{"formula": "HfO₂", "sg": "P2₁/c", "case": "baddeleyite-type, a < b < c setting, β = 100°, fully relaxed uniaxial tension in the [100] direction", "xc": "RPBE", "remark": "not checked against measurements; the crystal gives way abruptly", "engineering strain corresponding to the ideal tensile strength [%]": 8.1}
{"formula": "ZrN", "sg": "Fm3̄m", "case": "under uniaxial tension along [100], all other stress components relaxed", "xc": "r2SCAN", "remark": "not checked against measurements; in r2SCAN an instability sets in before the peak", "engineering strain corresponding to the ideal tensile strength [%]": 12.5}